{"formula": "F/Al(111) at a coverage of 21.8 atoms/nm²", "case": "recoil ejection of F from the surface, kick along the outward normal to the F atom, which has 2 F-Al bonds to the surface and is outermost, 0.83 nm² cell at 0 K, one trajectory after a recoil of 9.782 eV", "xc": "r2SCAN molecular dynamics", "remark": "the fragment may still share charge with the slab where its flight was stopped", "m(F) within the atomic spheres at t = 5.53 fs [μ_B]": 0.00, "m(F) within the atomic spheres at t = 11.71 fs [μ_B]": 0.00, "m(F) within the atomic spheres at t = 17.67 fs [μ_B]": 0.00, "m(F) within the atomic spheres at t = 26.07 fs [μ_B]": 0.00, "m(F) within the atomic spheres at t = 36.06 fs [μ_B]": 0.00, "m(F) within the atomic spheres at t = 45.71 fs [μ_B]": 0.00}